Simulation summary

- Ni(CH3NC(CH3)NCH2)(Me-amd) adsorbed on Ni(111), Me-amd: N,N'-dimethylacetamidinate: rev-vdW-DF2 shortest bond from adsorbate Ni to surface Ni 2.48 Å, shortest bond from adsorbate C to surface Ni 1.98 Å, shortest bond from adsorbate N to surface Ni 1.93 Å, longest Ni-N bond length within the adsorbate 1.96 Å, longest C-N bond length within the adsorbate 1.47 Å, C-C bond length within the adsorbate 1.51 Å